First-principles data

tetragonal WSi2 (I4/mmm, No. 139), Ni dissolved, chemical-potential range limited by precipitation of the pure elements or by vacancies forming spontaneously, without other compounds as competing phases / RPBE on r2SCAN geometries (remark: not checked against measurements; may not be converged with the cell's size; this route is in doubt) / equilibrium activation energy of diffusion as an interstitial, from its most stable site (W-rich): 4.92 eV / equilibrium activation energy of diffusion as an interstitial, from its most stable site (Si-rich): 4.73 eV